Simulation summary

Ti$_2$Nb$_2$FeAl$_7$ (Imm2) was studied in PET-OMat-S (machine-learned potential) (remark: without LO-TO splitting), where its highest phonon wavenumber at q = 0 (without LO–TO splitting) equals 359 cm-1.
Ti$_4$B$_3$C (Pm$\bar{3}$m) was studied in PET-OMAD-S (machine-learned potential) (remark: without LO-TO splitting), where its highest phonon wavenumber at q = 0 (without LO–TO splitting) equals 622 cm-1.
USi3 (Pm-3m) (+1% biaxial strain in the (001) plane) was studied in HSE (remark: without LO-TO splitting), where its highest phonon wavenumber at q = 0 (without LO–TO splitting) equals 318 cm-1.
CdZnSeTe (R3m) (fixed MgZnSeTe cell) was studied in GGA-PBEsol (remark: without LO-TO splitting), where its highest phonon wavenumber at q = 0 (without LO–TO splitting) equals 192 cm-1.